Calculations on a neutral Pd vacancy (next to 6 Nb and 6 Pd) in Nb4Pd5 [I4/mmm] (27-atom cell) with DFT (PBEsol) yield a density of states within about 0.4 eV of the Fermi energy of 0.840 states/eV per atom.
Calculations on a neutral aluminum vacancy defect (Vac_Al) in hexagonal Al1 Cu3 Sc2 [P63/mmc] (simulation box of 36 atoms) with HSE06 hybrid DFT (remark: doubtful: the average over energy may be far from the value at the Fermi level itself, and can even change the other way) yield a density of states within about 0.4 eV of the Fermi energy of 0.516 states/eV per atom.
Calculations on a neutral nitrogen interstitial defect (N_i) in hexagonal Ir3 Ti5 [P63/mcm] (simulation box of 32 atoms) with vdW-DF3-opt1 yield a density of states within about 0.4 eV of the Fermi energy of 1.050 states/eV per atom.
Calculations on a neutral tantalum vacancy defect (Vac_Ta) (site 3 of 3) in triclinic C7 Hf3 Nb1 Ta3 [P1] (simulation box of 28 atoms) with r2SCAN+D3(BJ) yield a density of states within about 0.4 eV of the Fermi energy of 0.206 states/eV per atom.
With HSE12, we obtain for CaRuCoSi2 [I-4m2] a density of states within about 0.4 eV of the Fermi energy of 0.328 states/eV per atom.
Calculations on a selenium dopant on an antimony site (Se_Sb) in monoclinic As5 In7 Sb2 [C2/m] (1 out of 4) with r2SCAN meta-GGA yield a density of states within about 0.4 eV of the Fermi energy of 0.442 states/eV per atom.
With rMS-RPBEl, we obtain for a neutral carbon interstitial defect (C_i) in hexagonal B6 Hf1 Sc2 [P6/mmm] (simulation box of 27 atoms) a density of states within about 0.4 eV of the Fermi energy of 0.205 states/eV per atom.
Calculations on a tungsten dopant on a calcium site (W_Ca) in tetragonal Ca1 Cu1 O2 [P4/mmm] (25% W doping) with BEEF-vdW yield a density of states within about 0.4 eV of the Fermi energy of 0.444 states/eV per atom.
Calculations on trigonal Hg1 La1 Pd1 [P31m] with mBEEF yield a density of states within about 0.4 eV of the Fermi energy of 0.679 states/eV per atom.
Calculations on a cadmium dopant on an aluminum site (Cd_Al) in tetragonal Al2 Si1 Zr1 [I4/mmm] (1 out of 18) with DFT (PBEsol) yield a density of states within about 0.4 eV of the Fermi energy of 0.358 states/eV per atom.
Calculations on a neutral iridium antisite on the nickel site (Ir_Ni) in cubic Ir1 Ni1 Sc1 Y1 [F-43m] (simulation box of 32 atoms) with HSE06 hybrid DFT yield a density of states within about 0.4 eV of the Fermi energy of 0.427 states/eV per atom.
Calculations on tetragonal Ag1 La2 Pt3 Sn4 [P-4m2] with OFR2 yield a density of states within about 0.4 eV of the Fermi energy of 0.458 states/eV per atom.
Calculations on BaFe4Sb12 [Im-3] with DFT-LDA yield a density of states within about 0.4 eV of the Fermi energy of 0.810 states/eV per atom, a spin polarization around the Fermi energy of -42.51 % and a maximum site-projected spin moment of 0.489 μB.
With HSE06 hybrid DFT, we obtain for a substitutional sodium atom (Na_V) in bcc V (1 out of 32) a density of states within about 0.4 eV of the Fermi energy of 1.122 states/eV per atom.
Calculations on a lithium dopant on a gallium site (Li_Ga) (site 3 of 3) in orthorhombic Al1 Au3 Ga4 Y2 [C222] (1 out of 12) with vdW-DF-C09 yield a density of states within about 0.4 eV of the Fermi energy of 0.401 states/eV per atom.
Calculations on a gallium dopant on a tin site (Ga_Sn) (4-fold site) in rhombohedral Ag1 Au2 Sn4 [R-3m] (25% Ga doping) with v2-sregTM yield a density of states within about 0.4 eV of the Fermi energy of 0.363 states/eV per atom.